First-principles data

H/In2O3(111) (bixbyite, 20.3 atoms nm⁻² adsorbed on the clean surface), 1.78 nm² cell by r2SCAN+rVV10 (remark: a rebuilt layer, which a real surface needn't reach; electrons probably enter the slab's conduction band, so it's sensitive to the cell and method; from a provisional projection) -> mean ICOHP of the intact back bonds to In before the modification (surface O bonded to 1 H of the added atoms) -3.86 eV, mean ICOHP of the intact back bonds to In after the modification (surface O bonded to 1 H of the added atoms) -2.92 eV